Calculated properties

According to LAK ΔSCF on r2SCAN geometries, a Zn atom (with a share of the trapped electrons; neighbours O at 1.94, 1.98 and 2.21 Å; nearest metal In at 2.71 Å; 4.77 Å from the defect) at interstitial H (charge -1; as a hydroxyl; nearest metals In at 2.6 Å, Zn at 2.7 Å, In at 2.7 Å, In at 2.7 Å and In at 2.8 Å) in amorphous indium gallium zinc oxide with an atomic ratio of In:Ga:Zn = 2:1:2 (remark: not checked against measurements; a learned potential made the glass; it may ionize in a larger cell; metals trap two of the electrons, and in HSE06 such forms are almost never as stable as charge +1; includes a lasting rearrangement of the glass; without the cell's charged background, about 0.2 eV higher per unit of positive charge) has a Zn 2p BE shift vs. mean Zn BE of the defect-free film of -0.43 eV.

At the r²SCAN level, an In atom (with a share of the trapped electrons; neighbours O at 2.01, 2.10 and 2.22 Å; nearest metal Ga at 2.49 Å; 2.19 Å from the defect) at an O vacancy (charge 0; the missing O was bonded to 1 In and 2 Ga; nearest metals Ga at 1.6 Å, Ga at 1.8 Å, In at 2.2 Å, Ga at 3.2 Å and Ga at 3.5 Å) in In-Ga-O in the amorphous phase (In:Ga at. ratio 1:2) (remark: such values missed their lab check, which had only other elements; a learned potential made the glass) shows a ¹¹⁵In nuclear quadrupole coupling constant (C_Q) of -492 MHz and a ηQ of 0.30.

According to CCSD(T)//ωB97X-D3(BJ), the gas-phase ion-pair formation e⁻ + IrCl → Ir⁺ + Cl⁻ + e⁻ (remark: not checked against measurements; a ground state's spin is unsure) has a thermodynamic threshold energy at 0 K of 8.60 eV.

At the HSE06 level, a chromium dopant on a gallium site in InGaZnO4 (space group P2/m) (Ga and Zn ordered in rows, charge +1, spin 1, about Cs symmetry, nucleus: Zn with 4 O at 1.96 to 2.01 Å, 3.23 Å from the atom with the most spin, mean of 2 alike) (remark: the isotropic part lacks core polarization) shows a zinc-67 hyperfine interaction along the principal axis of weakest coupling of 2.54 MHz, a zinc-67 hyperfine interaction along the principal axis of intermediate coupling strength of 2.63 MHz and a largest-magnitude principal value of the ⁶⁷Zn hyperfine tensor of 3.22 MHz.

At the HSE06 (partly with r2SCAN force constants) + T-matrix and Boltzmann transport level, a nitrogen dopant on a germanium site in zincblende Ge0.5Si0.5 (ordered model, charge state 0, 1 unpaired spin, off-center N after relaxation, defect density 1e20 cm^-3) (remark: the same calculation in r2SCAN missed its lab check; leaves out scattering by the defect's spin or reorientation; from a small supercell, whose images affect the defect strongly; the real, disordered material conducts heat much less well) shows a lattice thermal conductivity at 300 K with defect scattering from the mass difference only of 88.6 W/(m·K) and a lattice thermal conductivity at 300 K with defect scattering from force-constant changes only of 47.9 W/(m·K).

According to RPBE//rev-vdW-DF2, AlF3* on Mo(110) (remark: the same calculation in rev-vdW-DF2 missed its lab check) has an energy of adsorption (negative = exothermic) of -1.29 eV and a formation energy referenced to solid Al and gas-phase HF and H2 of -4.81 eV.

According to rev-vdW-DF2, the band of the Hf-O stretch of OH bonded to two Hf (mixed with the skeletal bend at Hf bonded to two Cl and four O; one mode per cell) at the reacting site after the step O-HfCl3* + H2O → O-HfCl2(OH)* + HCl (earlier: HfCl4 binds at O-H and loses Cl as HCl) on HfO2(-111) (monoclinic, hydroxylated, terminal OH 2.3/nm², bridging OH 2.3/nm²) (cell area 1.3 nm²) (remark: not checked against measurements; the product may have lower forms; less sure, as it couples to atoms that were held) has an IR intensity per cell with the field normal to the surface of 17 km/mol.

According to PBEsol + harmonic transition-state theory on rescaled r2SCAN geometries and vibrations, hydrogen hopping between interstitial positions in RuO2 (space group P4_2/mnm) (∥ [001] (fastest axis), w/o tunneling) (remark: not checked against measurements; run without spin, though r2SCAN would give the crystal moments) has a log10 diffusivity (m²/s, T = 100 °C) of -14.7, a log10 diffusivity (m²/s, T = 400 °C) of -10.8, a log10 diffusivity (m²/s, T = 800 °C) of -9.0, an activation energy for diffusion from the Arrhenius slope at 400 °C of 0.65 eV and a log10 D0 (D0 in m²/s, T = 400 °C) of -5.9.

According to transition-state theory with Eckart tunneling on r2SCAN-D4//ωB97X-D3(BJ), the gas-phase reaction HfCp2Cl2 + Si(O)(OSiH3)2 → Hf(OSi(OSiH3)2(cyclo[CHCHCHCHCH]))CpCl2 (second reactant: a molecular model of a silanone, which is an Si=O; surface modeled: silica) (remark: not checked against measurements) has a log₁₀ of the second-order rate constant (cm³ molecule⁻¹ s⁻¹) in the infinite-pressure limit at 100 °C of -21.0, a log₁₀ of the second-order rate constant (cm³ molecule⁻¹ s⁻¹) in the infinite-pressure limit at 200 °C of -20.1, a log₁₀ of the second-order rate constant (cm³ molecule⁻¹ s⁻¹) in the infinite-pressure limit at 300 °C of -19.4 and a log₁₀ of the second-order rate constant (cm³ molecule⁻¹ s⁻¹) in the infinite-pressure limit at 400 °C of -18.9.

At the transition-state theory on r2SCAN+rVV10 (no better than guessing on published processes) level, the initial uptake of (cyclopentadienyl)tris(dimethylamido)hafnium after the inhibitor pyridine (100 Pa; a full layer wherever it stays) on bare Cu(111) versus amorphous HfO2 with 6.7 OH per nm² (precursor at 10 Pa) (remark: this method missed its lab check on sticking probabilities; first steps on ideal surfaces, not a film's selectivity; one patch of a glass that a learned potential made; this approach missed its lab check on selectivity; uptake on Cu(111) is rough) shows a base-10 logarithm of the uptake rate on Cu(111) relative to HfO2 at 150 °C of -29.9, a base-10 logarithm of the uptake rate on Cu(111) relative to HfO2 at 250 °C of -25.4 and a base-10 logarithm of the uptake rate on Cu(111) relative to HfO2 at 350 °C of -0.8.

According to r²SCAN, interstitial He in Al3Sc (space group Pm-3m) (most stable site, He next to 6 Al) has a net Bader charge of helium of -0.25 e and a He Bader volume of 5.0 Å3.

At the G0W0@r2SCAN + r2SCAN relaxation energies level, an iron substitutional in cubic diamond (C) (remark: less sure for a partly filled d or f shell; the host's gap may be too narrow; not converged with the cell's size; not checked against measurements) shows a (+/0) level relative to the valence band maximum of 0.73 eV and a (0/−) level relative to the valence band maximum of 4.44 eV.

At the scalar-relativistic CCSD(T) level, the Ir + Pb system (two neutral atoms in free space) (pair energy minus the sum of the isolated-atom energies, lowest state found) (remark: not checked against measurements; lacks spin-orbit coupling, which matters here) shows an interatomic potential energy U(r) at r = 2 Å of 0.509 eV and an interatomic potential energy U(r) at r = 2.2 Å of -2.489 eV.

At the harmonic transition-state theory on optB88-vdW//rev-vdW-DF2 level, the reaction cyclo[CH(O)CHCHCHCH]* → (Cp)* + O* on Ru(0001) (remark: the same calculation in rev-vdW-DF2 missed its lab check on barriers) shows a log10 k_fwd (s⁻¹) at 200 °C of 10.8, a log10 k_fwd (s⁻¹) at 300 °C of 11.2, a log10 k_fwd (s⁻¹) at 400 °C of 11.4 and a log10 of the backward rate constant in site⁻¹ s⁻¹ at 300 °C and unit coverages of -2.8.

At the harmonic transition-state theory on RPBE//rev-vdW-DF2 level, NbBr* + * → Nb* + Br* on Si-terminated NbSi2(10-12), with * a surface site (remark: the surface itself rearranges) shows a log10 of the backward rate constant in site⁻¹ s⁻¹ at 300 °C and unit coverages of 10.8.

At the ωB97M-V//r2SCAN+rVV10 level, the reaction Ga* + TiF4(g) → [1 Ti in Ga's place, with 1 F adsorbed]* + GaF3(g) at a top Ga atom (originally bonded to 3 O) on clean (010) facet of β-Ga2O3 (1.37 nm² surface cell) (remark: not checked against measurements; the surface is metastable, as it has a lower form) shows a conversion reaction energy of -0.03 eV.